{"formula": "α-quartz SiO2", "sg": "P3221", "case": "Ga on Si's site next to interstitial Li, charge -1, spin 1/2, about C1 symmetry, nucleus: O with 1 Si at 1.57 Å and 1 Ga at 1.85 Å, 1.85 Å from the atom with the most spin", "xc": "r2SCAN on HSE06 geometries", "remark": "this charge is never the stable one", "CQ(¹⁷O) [MHz]": -3.94, "net unpaired spin inside the atomic Voronoi polyhedron [electrons]": 0.042}
{"formula": "MgO (magnesia)", "case": "O vacancy paired with substitutional N on the O site, charge +2, spin 1/2, about C2 symmetry, nucleus: O with 6 Mg at 2.09 to 2.12 Å, 3.03 Å from the atom with the most spin, mean of 2 alike", "xc": "r2SCAN on HSE06 geometries", "CQ(¹⁷O) [MHz]": -0.23, "net unpaired spin inside the atomic Voronoi polyhedron [electrons]": 0.016}
{"formula": "alpha-Al2O3", "sg": "R-3c", "case": "Hf on Al's site next to a vacancy of Al, charge +1, spin 3/2, about C1 symmetry, nucleus: O with 3 Al at 1.87 to 1.95 Å, with the most spin", "xc": "r2SCAN on HSE06 geometries", "remark": "the ground state is unsure", "CQ(¹⁷O) [MHz]": -12.0, "net unpaired spin inside the atomic Voronoi polyhedron [electrons]": 0.742}
{"formula": "quartz-type germanium oxide", "case": "substitutional Y on the Ge site paired with substitutional F on the O site, charge -1, spin 1/2, about C1 symmetry, nucleus: O with 2 Ge at 1.74 to 1.77 Å, 1.77 Å from the atom with the most spin", "xc": "r2SCAN on HSE06 geometries", "remark": "this charge is never the stable one", "CQ(¹⁷O) [MHz]": -7.17, "net unpaired spin inside the atomic Voronoi polyhedron [electrons]": 0.063}
{"formula": "C-type yttrium(III) oxide", "case": "native O interstitial paired with substitutional Ge on the Y site, charge 0, spin 1/2, on the Y site with 6 O at a mean 2.28 Å, about C1 symmetry, nucleus: O with 4 Y at 2.23 to 2.42 Å and 1 O at 2.53 Å, 2.53 Å from the atom with the most spin", "xc": "r2SCAN on HSE06 geometries", "remark": "this charge is never the stable one", "CQ(¹⁷O) [MHz]": -1.05, "net unpaired spin inside the atomic Voronoi polyhedron [electrons]": 0.065}
{"formula": "HfO2", "sg": "Pca21", "case": "Mg on Hf's site next to Ti on Hf's site, charge -1, spin 1/2, about C1 symmetry, nucleus: O with 3 Hf at 2.03 to 2.22 Å, 2.58 Å from the atom with the most spin", "xc": "r2SCAN on HSE06 geometries", "remark": "this charge is never the stable one; the electron may be partly the host's own", "CQ(¹⁷O) [MHz]": 1.95, "net unpaired spin inside the atomic Voronoi polyhedron [electrons]": 0.090}
{"formula": "monoclinic zirconium oxide", "case": "O vacancy paired with substitutional Al on the Zr site, charge +2, spin 1/2, on the O site with 3 Zr at a mean 2.09 Å, about C1 symmetry, nucleus: O with 1 Al at 1.85 Å and 2 Zr at 2.09 to 2.20 Å, 2.38 Å from the atom with the most spin", "xc": "r2SCAN on HSE06 geometries", "CQ(¹⁷O) [MHz]": -2.67, "net unpaired spin inside the atomic Voronoi polyhedron [electrons]": 0.140}
{"formula": "HfZrO₄ (HZO)", "sg": "Pc", "case": "substitutional Ag on the Hf site, polar orthorhombic phase, Hf and Zr in alternate (001) planes, charge -2, spin 1/2, about C1 symmetry, nucleus: O with 1 Hf at 2.06 Å, 1 Zr at 2.06 Å and 1 Ag at 2.10 Å, 2.1 Å from the atom with the most spin", "xc": "r2SCAN on HSE06 geometries", "CQ(¹⁷O) [MHz]": -3.51, "net unpaired spin inside the atomic Voronoi polyhedron [electrons]": 0.134}
{"formula": "beta-gallia", "sg": "C2/m", "case": "O vacancy paired with substitutional In on the Ga site, charge +1, spin 1/2, on the Ga site with 4 O at a mean 1.84 Å and the O site with 3 Ga at a mean 1.91 Å, about Cs symmetry, nucleus: O with 4 Ga at 1.92 to 2.08 Å, 3.99 Å from the atom with the most spin", "xc": "HSE06", "remark": "this charge is never the stable one; the sign means little, as η is near 1", "CQ(¹⁷O) [MHz]": -2.45, "nuclear quadrupole coupling asymmetry η": 0.90}
{"formula": "rutile stannic oxide", "sg": "P4₂/mnm", "case": "substitutional Ag on the Sn site, charge -1, spin 1, about D2h symmetry, nucleus: O with 3 Sn at 2.04 to 2.08 Å, 4.69 Å from the atom with the most spin, mean of 2 alike", "xc": "r2SCAN on HSE06 geometries", "CQ(¹⁷O) [MHz]": 6.26, "net unpaired spin inside the atomic Voronoi polyhedron [electrons]": 0.018}
{"formula": "ZrSiO4", "sg": "I41/amd", "case": "P on Si's site next to P on Si's site, charge +1, spin 1/2, about Cs symmetry, nucleus: O with 1 P at 1.55 Å and 2 Zr at 2.24 to 2.33 Å, 4.37 Å from the atom with the most spin, mean of 2 alike", "xc": "r2SCAN on HSE06 geometries", "remark": "this charge is never the stable one", "CQ(¹⁷O) [MHz]": -5.34, "net unpaired spin inside the atomic Voronoi polyhedron [electrons]": 0.002}